DFT results

Hg4TeSe3 (P-43m) | LDA (remark: doubtful) | Hill-averaged shear modulus GH 11.63 GPa | E_VRH 32.55 GPa | Hill-averaged Poisson ratio 0.400 | longitudinal sound speed in the polycrystalline material 2.913 km s⁻¹ | speed of sound (shear waves, polycrystal) 1.191 km s⁻¹ | Debye characteristic temperature from elastic data 129.8 K
Mg2SnGeN4 (#7) | PET-OMat-S+D3(BJ) (machine-learned potential) | Hill-averaged shear modulus GH 68.55 GPa | E_VRH 176.0 GPa | maximum phonon frequency at Γ (simulation cell) 692.0 cm⁻¹ | Hill-averaged Poisson ratio 0.283 | longitudinal sound speed in the polycrystalline material 6.902 km s⁻¹ | speed of sound (shear waves, polycrystal) 3.794 km s⁻¹
chalcopyrite cadmium silicon arsenide (#122) | PBEsol | Hill-averaged shear modulus GH 32.67 GPa | E_VRH 84.46 GPa | elastic constant C11 101.4 GPa | elastic constant C12 51.39 GPa | elastic constant C13 54.66 GPa | elastic constant C33 88.14 GPa
Hg2Zn3SeTe4 (#44) | LDA | Hill-averaged shear modulus GH 19.66 GPa | E_VRH 52.65 GPa
In3Ga2P5 (#119) | GFN1-xTB (tight binding) | Hill-averaged shear modulus GH 31.09 GPa | E_VRH 81.49 GPa | elastic constant C11 119.1 GPa | elastic constant C12 37.62 GPa | elastic constant C13 57.94 GPa | elastic constant C33 100.6 GPa
In3Al2As5 (#44) | PET-OMAD-S+D3(BJ) (machine-learned potential) | Hill-averaged shear modulus GH 27.54 GPa | E_VRH 72.25 GPa | maximum phonon frequency at Γ (simulation cell) 352.8 cm⁻¹ | Hill-averaged Poisson ratio 0.312 | empirically predicted hardness HV 4.159 GPa | longitudinal sound speed in the polycrystalline material 4.439 km s⁻¹
In3GaS6 (#146) | PBE | Hill-averaged shear modulus GH 22.74 GPa | E_VRH 61.80 GPa | maximum phonon frequency at Γ (simulation cell) 324.2 cm⁻¹ | alloy formation enthalpy from the R-3c parent compounds In2S3 and Ga2S3 10.55 meV per atom | Hill-averaged Poisson ratio 0.359 | longitudinal sound speed in the polycrystalline material 4.728 km s⁻¹
LaAlRu (#74) | PET-OMat-S (machine-learned potential) | Hill-averaged shear modulus GH 35.08 GPa | E_VRH 93.38 GPa | maximum phonon frequency at Γ (simulation cell) 266.0 cm⁻¹ | Hill-averaged Poisson ratio 0.331 | longitudinal sound speed in the polycrystalline material 4.355 km s⁻¹ | speed of sound (shear waves, polycrystal) 2.190 km s⁻¹
Bi4Sb4Te3Se3 (Cm) | PET-OMAD-S+D3(BJ) (machine-learned potential) | Hill-averaged shear modulus GH 19.44 GPa | E_VRH 51.63 GPa | maximum phonon frequency at Γ (simulation cell) 163.1 cm⁻¹ | alloy formation enthalpy from the C2/m parent compounds Bi8Te3Se3 and Sb8Te3Se3 1.341 meV per atom
Pt3Se4Te2 (#12) | PET-OMAD-S (machine-learned potential) (remark: doubtful: it relaxed to a cell whose proportions differ from the given one's by over 8%) | Hill-averaged shear modulus GH 28.64 GPa | E_VRH 74.44 GPa | Hill-averaged Poisson ratio 0.299 | longitudinal sound speed in the polycrystalline material 3.176 km s⁻¹ | speed of sound (shear waves, polycrystal) 1.699 km s⁻¹ | Debye characteristic temperature from elastic data 203.2 K
Ti5NbRu6 (#139) | SevenNet-0 (machine-learned potential) | Hill-averaged shear modulus GH 44.22 GPa | E_VRH 124.2 GPa | elastic constant C11 276.6 GPa | elastic constant C12 189.1 GPa | elastic constant C13 182.5 GPa | elastic constant C33 277.5 GPa
FePd5 (#8) | EAM (force field) | Hill-averaged shear modulus GH 52.44 GPa | E_VRH 144.1 GPa | maximum phonon frequency at Γ (simulation cell) 217.4 cm⁻¹ | Hill-averaged Poisson ratio 0.374 | longitudinal sound speed in the polycrystalline material 4.789 km s⁻¹ | speed of sound (shear waves, polycrystal) 2.149 km s⁻¹